First-principles data

Task: estimate the one-shot HSE06 on r2SCAN+rVV10 orbitals and geometries result for a free-standing (001) film of 6 cation layers cut from monoclinic (P21/c) HfO2 (1×2 cell, bare) (remark: not checked against measurements; the k-mesh can miss a band edge).
Answer: ionisation potential averaged over the two faces 8.78 eV, electron affinity referenced to the mean vacuum level of the two surfaces 2.90 eV and theoretical VBM–CBM gap (counting any surface states) 5.9 eV

Task: estimate the r2SCAN+rVV10 result for a free-standing (101) film of 8 cation layers cut from polar orthorhombic (Pca21) Hf0.5Zr0.5O2 (polar axis c, Hf and Zr in alternate planes, with 1 H2O taken up on each face per 37 Å² cell) (remark: not checked against measurements; it may have no barrier to the lower form; sensitive to the arrangement of H; only metastable; the k-mesh can miss a band edge).
Answer: ionization potential of the positively poled surface 5.26 eV, ionization potential (IP) of the negative polar face 7.16 eV, electron affinity of the positive polar surface 1.90 eV, EA of the negatively polarized surface 3.80 eV and theoretical VBM–CBM gap (counting any surface states) 3.4 eV

Q: What does HSE06 on r2SCAN+rVV10 geometries give for a free-standing (100) slab of monoclinic (P21/c) ZrO2 with 3 cation layers (no adsorbates) (remark: not checked against measurements; the k-mesh can miss a band edge)?
A: The ionization energy (IE) on the side with the higher vacuum energy is 7.65 eV, the depth of the valence band maximum below the lower of the two surface vacuum levels is 6.41 eV, the E_EA on the high-vacuum-level side of the film is 3.39 eV, the electron affinity E_ea of the termination with the lower vacuum energy is 2.15 eV and the theoretical VBM–CBM gap (counting any surface states) is 4.3 eV.